First-principles data

When interstitial C in zinc-blende InSb (F-43m) (in the growth that favours it most, with chemical potentials relative to the elements of 0 eV for C) is calculated with r2SCAN+rVV10 with HSE06 band edges (remark: an unsure finite-size correction; a lower state may be missing; not checked against measurements), the formation energy with Fermi level at valence band top (charge +2) is 4.85 eV, the formation energy with Fermi level at valence band top (charge +1) is 4.49 eV and the formation energy with Fermi level in mid gap is 4.67 eV.
When a substitutional La impurity at the Y site in YAl3N4 (Cm) (an ordered alloy, in the growth that favours it most, with chemical potentials relative to the elements of -2.05 eV for La and -2.89 eV for Y) is calculated with r2SCAN with HSE06 band edges + a polaron self-interaction correction (remark: the host itself is unstable; the chemical potentials are unsure; not checked against measurements), the formation energy with Fermi level at valence band top (charge +1) is 0.34 eV.
We ran r2SCAN with HSE06 band edges on interstitial Al in Si2CN4 (Aea2) (with chemical potentials relative to the elements of -3.26 eV for Al) (remark: a lower state may be missing; the host itself is unstable; the chemical potentials are unsure; the defect may not keep this charge in a larger cell; an unsure finite-size correction; not checked against measurements) and found that its formation energy with Fermi level at valence band top (charge -5) is 30.44 eV.
When Sn on Pb's site in PbZrO3 (Pbam) (on the 4g site with 4 O neighbours at a mean 2.50 Å, in the growth that favours it most, with chemical potentials relative to the elements of -0.8 eV for Sn and 0 eV for Pb) is calculated with r2SCAN with HSE06 band edges (remark: not checked against measurements), the formation energy with Fermi level at valence band top (charge +2) is -1.70 eV, the formation energy with Fermi level at valence band top (charge +1) is -0.12 eV, the formation energy with Fermi level at valence band top (charge 0) is 1.07 eV, the formation energy with Fermi level at valence band top (charge -1) is 5.11 eV, the formation energy with Fermi level at valence band top (charge -2) is 8.51 eV and the formation energy with Fermi level in mid gap is 1.07 eV.
When interstitial Ta in In3AlAs4 (P-43m) (an ordered alloy, in the growth that favours it most, with chemical potentials relative to the elements of -0.6 eV for Ta) is calculated with r2SCAN+rVV10 with HSE06 band edges (remark: a lower state may be missing; not checked against measurements), the formation energy with Fermi level at valence band top (charge +3) is 2.58 eV, the formation energy with Fermi level at valence band top (charge +2) is 3.16 eV, the formation energy with Fermi level at valence band top (charge +1) is 3.87 eV and the formation energy with Fermi level in mid gap is 4.14 eV.
When interstitial Fe in hexagonal BN (in the growth that favours it most, with chemical potentials relative to the elements of 0 eV for Fe) is calculated with r2SCAN+rVV10 with HSE06 band edges (remark: a lower state may be missing; the defect may not keep this charge in a larger cell; not checked against measurements), the formation energy with Fermi level at valence band top (charge -2) is 15.11 eV.
We ran r2SCAN+rVV10 with HSE06 band edges + a hydrogenic model with r2SCAN's band mass on a substitutional Gd impurity at the Sn site in alpha-SnO (in the growth that favours it most, with chemical potentials relative to the elements of -5.67 eV for Gd and 0 eV for Sn) (remark: an unsure finite-size correction; the guest's 4f shell is frozen; not checked against measurements) and found that its formation energy with Fermi level at valence band top (charge 0) is 2.01 eV.
We ran r2SCAN with HSE06 band edges on interstitial W in HfZrO4 (P-1) (an ordered alloy, in the growth that favours it most, with chemical potentials relative to the elements of 0 eV for W) (remark: a lower state may be missing; not checked against measurements) and found that its formation energy with Fermi level at valence band top (charge +3) is -4.02 eV, its formation energy with Fermi level at valence band top (charge +2) is -1.00 eV, its formation energy with Fermi level at valence band top (charge +1) is 2.79 eV, its formation energy with Fermi level at valence band top (charge 0) is 6.91 eV and its formation energy with Fermi level in mid gap is 4.05 eV.